Simulation summary

When Ti5Mn4Ir (P4/mmm) is calculated with r2SCAN meta-GGA, the g(E$_F$) is 0.67 per eV per atom.
We ran r2SCAN meta-GGA on orthorhombic YRuIn$_4$ (Pmma) and found that its g(E$_F$) is 0.31 per eV per atom.
When tetragonal MgNiSi (I4/mmm) is calculated with r2SCAN meta-GGA, the g(E$_F$) is 0.50 per eV per atom.
We ran r²SCAN+rVV10 on Sr2Bi3 (Immm) and found that its g(E$_F$) is 0.47 per eV per atom.
We ran r2SCAN meta-GGA on rhombohedral Mg$_{12}$Ga$_6$Al (R$\bar{3}$) and found that its g(E$_F$) is 0.36 per eV per atom.
When orthorhombic Y$_3$Al$_5$ (Pnma) is calculated with r2SCAN meta-GGA, the g(E$_F$) is 0.52 per eV per atom.
When rhombohedral Sc$_4$MgPd$_2$Zn (R$\bar{3}$m) is calculated with r2SCAN meta-GGA, the g(E$_F$) is 0.63 per eV per atom.
When orthorhombic Sc$_2$Ir$_3$Al$_9$ (Cmcm) is calculated with r2SCAN meta-GGA, the g(E$_F$) is 0.33 per eV per atom.